Calculated properties

## In-Ga-Zn oxide (amorphous, 3:2:1 metal atomic ratio), In atom (neighbours O at 2.04, 2.07, 2.07 and 2.08 Å; nearest metal Ga at 3.34 Å; 4.24 Å from the defect) at an O vacancy holding one H (charge 0; as H on metal; the missing O was bonded to 3 In; nearest metals In at 2.0 Å, In at 2.3 Å, In at 2.5 Å, In at 3.0 Å and In at 3.5 Å)
LAK on r²SCAN geometries results
remark: not checked against measurements; a learned potential made the glass; it may ionize in a larger cell; the isotropic part lacks core polarization; this form is never the stable one in HSE06
isotropic hyperfine interaction with the indium-115 nucleus: 58.0 MHz
¹¹⁵In hyperfine interaction along the principal axis of weakest coupling: 57.6 MHz
¹¹⁵In hyperfine interaction along the principal axis of second-strongest coupling: 57.7 MHz
¹¹⁵In hyperfine coupling tensor principal component (largest in magnitude): 58.7 MHz

## amorphous InGaO_x (In/Ga = 1/2), In atom (neighbours O at 2.05, 2.05, 2.13, 2.19 and 2.23 Å; nearest metal Ga at 3.11 Å; 4.66 Å from the defect) at an O vacancy (charge +1; the missing O was bonded to 3 Ga; nearest metals Ga at 1.8 Å, Ga at 2.3 Å, Ga at 2.7 Å, Ga at 2.9 Å and Ga at 3.0 Å)
HSE06 on r²SCAN geometries results
remark: not checked against measurements; a learned potential made the glass; it may ionize in a larger cell; this method's Ga and In couplings were 30 to 70% too small in two measured radicals; the isotropic part lacks core polarization; this form is never the stable one in HSE06
isotropic hyperfine interaction with the indium-115 nucleus: 122 MHz
¹¹⁵In hyperfine interaction along the principal axis of weakest coupling: 120 MHz
¹¹⁵In hyperfine interaction along the principal axis of second-strongest coupling: 120 MHz
¹¹⁵In hyperfine coupling tensor principal component (largest in magnitude): 127 MHz

## reduced-density amorphous InGaZnO4 (ρ = 5.53 g cm⁻³), In atom (neighbours O at 2.10, 2.12, 2.18, 2.26 and 2.50 Å; nearest metal Ga at 2.99 Å; 1.72 Å from the defect) with the most spin in its sphere at an O vacancy (charge +1; the missing O was bonded to 3 In and 1 Ga; nearest metals In at 1.7 Å, Ga at 2.0 Å, In at 2.5 Å, In at 2.5 Å and Zn at 3.3 Å)
LAK on r²SCAN geometries results
remark: not checked against measurements; a learned potential made the glass; the isotropic part lacks core polarization; this form is never the stable one in HSE06
isotropic hyperfine interaction with the indium-115 nucleus: 1758 MHz
¹¹⁵In hyperfine interaction along the principal axis of weakest coupling: 1685 MHz
¹¹⁵In hyperfine interaction along the principal axis of second-strongest coupling: 1687 MHz
¹¹⁵In hyperfine coupling tensor principal component (largest in magnitude): 1903 MHz

## amorphous In-Ga oxide (In:Ga = 3:1), In atom (neighbours O at 2.10, 2.11, 2.12, 2.15 and 2.22 Å; nearest metal In at 3.16 Å; 2.55 Å from the defect) at an O vacancy (charge +1; the missing O was bonded to 4 In; nearest metals In at 2.0 Å, In at 2.3 Å, In at 2.6 Å, In at 3.4 Å and In at 3.9 Å)
HSE06 on r²SCAN geometries results
remark: not checked against measurements; a learned potential made the glass; it may ionize in a larger cell; this method's Ga and In couplings were 30 to 70% too small in two measured radicals; the isotropic part lacks core polarization; this form is never the stable one in HSE06
isotropic hyperfine interaction with the indium-115 nucleus: 251 MHz
¹¹⁵In hyperfine interaction along the principal axis of weakest coupling: 238 MHz
¹¹⁵In hyperfine interaction along the principal axis of second-strongest coupling: 239 MHz
¹¹⁵In hyperfine coupling tensor principal component (largest in magnitude): 275 MHz

## In-Ga-Zn oxide (amorphous, 1:3:2 metal atomic ratio), In atom (neighbours O at 2.12, 2.16, 2.22, 2.24 and 2.35 Å; nearest metal Zn at 3.05 Å; 1.95 Å from the defect) with the most spin in its sphere at an O vacancy (charge +1; the missing O was bonded to 1 In and 2 Zn; nearest metals In at 2.0 Å, Zn at 2.0 Å, Zn at 2.5 Å, In at 3.4 Å and In at 3.4 Å)
LAK on r²SCAN geometries results
remark: not checked against measurements; a learned potential made the glass; the isotropic part lacks core polarization; this form is never the stable one in HSE06
isotropic hyperfine interaction with the indium-115 nucleus: 3139 MHz
¹¹⁵In hyperfine interaction along the principal axis of weakest coupling: 3053 MHz
¹¹⁵In hyperfine interaction along the principal axis of second-strongest coupling: 3055 MHz
¹¹⁵In hyperfine coupling tensor principal component (largest in magnitude): 3309 MHz

## amorphous InGaO_x (In/Ga = 1/1), In atom (neighbours O at 1.99, 2.05, 2.07 and 2.13 Å; nearest metal In at 3.17 Å; 3.59 Å from the defect) at an O vacancy holding one H (charge 0; as H on metal; the missing O was bonded to 3 In; nearest metals In at 1.9 Å, In at 2.1 Å, Ga at 3.2 Å, In at 3.3 Å and In at 3.5 Å)
LAK on r²SCAN geometries results
remark: not checked against measurements; a learned potential made the glass; it may ionize in a larger cell; the isotropic part lacks core polarization; this form is never the stable one in HSE06
isotropic hyperfine interaction with the indium-115 nucleus: 61.6 MHz
¹¹⁵In hyperfine interaction along the principal axis of weakest coupling: 59.3 MHz
¹¹⁵In hyperfine interaction along the principal axis of second-strongest coupling: 59.8 MHz
¹¹⁵In hyperfine coupling tensor principal component (largest in magnitude): 65.6 MHz

## amorphous In-Zn oxide (In:Zn = 5:1), In atom (neighbours O at 2.06, 2.09, 2.13, 2.16 and 2.35 Å; nearest metal In at 3.24 Å; 2.16 Å from the defect) at an O vacancy (charge +1; the missing O was bonded to 3 In; nearest metals In at 1.8 Å, In at 2.0 Å, In at 2.2 Å, In at 3.6 Å and In at 3.6 Å)
r²SCAN results
remark: not checked against measurements; a learned potential made the glass; this method's Ga and In couplings were 30 to 70% too small in two measured radicals; the isotropic part lacks core polarization; this form is never the stable one in HSE06
isotropic hyperfine interaction with the indium-115 nucleus: -28.2 MHz
¹¹⁵In hyperfine interaction along the principal axis of weakest coupling: 0.9 MHz
¹¹⁵In hyperfine interaction along the principal axis of second-strongest coupling: -40.3 MHz
¹¹⁵In hyperfine coupling tensor principal component (largest in magnitude): -45.0 MHz

## amorphous In2O3, In atom (neighbours O at 2.08, 2.12, 2.14, 2.20, 2.30 and 2.35 Å; nearest metal In at 3.04 Å; 4.64 Å from the defect) at an O vacancy (charge +1; the missing O was bonded to 3 In; nearest metals In at 2.0 Å, In at 2.1 Å, In at 2.5 Å, In at 3.4 Å and In at 3.7 Å)
LAK on r²SCAN geometries results
remark: not checked against measurements; a learned potential made the glass; the isotropic part lacks core polarization; this form is never the stable one in HSE06
isotropic hyperfine interaction with the indium-115 nucleus: 22.0 MHz
¹¹⁵In hyperfine interaction along the principal axis of weakest coupling: 21.6 MHz
¹¹⁵In hyperfine interaction along the principal axis of second-strongest coupling: 21.8 MHz
¹¹⁵In hyperfine coupling tensor principal component (largest in magnitude): 22.5 MHz

## In-Ga-Zn oxide (amorphous, 1:2:1 metal atomic ratio), In atom (neighbours O at 2.08, 2.09, 2.16, 2.18 and 2.25 Å; nearest metal Ga at 3.18 Å; 4.52 Å from the defect) at an O vacancy (charge +1; the missing O was bonded to 1 In, 2 Ga and 1 Zn; nearest metals Ga at 1.8 Å, In at 1.9 Å, Ga at 2.5 Å, Zn at 2.6 Å and Ga at 3.8 Å)
HSE06 on r²SCAN geometries results
remark: not checked against measurements; a learned potential made the glass; this method's Ga and In couplings were 30 to 70% too small in two measured radicals; the isotropic part lacks core polarization; this form is never the stable one in HSE06
isotropic hyperfine interaction with the indium-115 nucleus: 87.0 MHz
¹¹⁵In hyperfine interaction along the principal axis of weakest coupling: 85.0 MHz
¹¹⁵In hyperfine interaction along the principal axis of second-strongest coupling: 85.0 MHz
¹¹⁵In hyperfine coupling tensor principal component (largest in magnitude): 90.0 MHz

## amorphous In-Ga-Zn oxide (In:Ga:Zn = 1:4:1), In atom (neighbours O at 2.04, 2.08, 2.09, 2.13 and 2.16 Å; nearest metal Ga at 2.89 Å; 4.88 Å from the defect) at an O vacancy (charge +1; the missing O was bonded to 1 In, 1 Ga and 1 Zn; nearest metals Ga at 1.7 Å, In at 2.0 Å, Zn at 2.5 Å, Ga at 3.2 Å and Ga at 3.5 Å)
r²SCAN results
remark: not checked against measurements; a learned potential made the glass; this method's Ga and In couplings were 30 to 70% too small in two measured radicals; the isotropic part lacks core polarization; this form is never the stable one in HSE06
isotropic hyperfine interaction with the indium-115 nucleus: 50.8 MHz
¹¹⁵In hyperfine interaction along the principal axis of weakest coupling: 48.6 MHz
¹¹⁵In hyperfine interaction along the principal axis of second-strongest coupling: 49.2 MHz
¹¹⁵In hyperfine coupling tensor principal component (largest in magnitude): 54.7 MHz

## amorphous In-Ga-Zn oxide (In:Ga:Zn = 2:3:1), In atom (neighbours O at 2.03, 2.07, 2.09, 2.21 and 2.28 Å; nearest metal Zn at 2.93 Å; 2.31 Å from the defect) at an O vacancy (charge +1; the missing O was bonded to 1 In and 2 Ga; nearest metals Ga at 1.8 Å, Ga at 2.0 Å, In at 2.3 Å, Ga at 3.4 Å and Zn at 3.6 Å)
r²SCAN results
remark: not checked against measurements; a learned potential made the glass; this method's Ga and In couplings were 30 to 70% too small in two measured radicals; the isotropic part lacks core polarization; this form is never the stable one in HSE06
isotropic hyperfine interaction with the indium-115 nucleus: 123 MHz
¹¹⁵In hyperfine interaction along the principal axis of weakest coupling: 118 MHz
¹¹⁵In hyperfine interaction along the principal axis of second-strongest coupling: 118 MHz
¹¹⁵In hyperfine coupling tensor principal component (largest in magnitude): 134 MHz

## In-Ga-Zn oxide (amorphous, 1:1:2 metal atomic ratio), In atom (neighbours O at 2.04, 2.12, 2.20 and 2.27 Å; nearest metal Zn at 2.99 Å; 2.3 Å from the defect) with the most spin in its sphere at an O vacancy (charge +1; the missing O was bonded to 1 In and 2 Zn; nearest metals Zn at 2.0 Å, Zn at 2.3 Å, In at 2.3 Å, Ga at 3.3 Å and Ga at 3.5 Å)
LAK on r²SCAN geometries results
remark: not checked against measurements; a learned potential made the glass; it may ionize in a larger cell; the isotropic part lacks core polarization; this form is never the stable one in HSE06
isotropic hyperfine interaction with the indium-115 nucleus: 2273 MHz
¹¹⁵In hyperfine interaction along the principal axis of weakest coupling: 2229 MHz
¹¹⁵In hyperfine interaction along the principal axis of second-strongest coupling: 2232 MHz
¹¹⁵In hyperfine coupling tensor principal component (largest in magnitude): 2358 MHz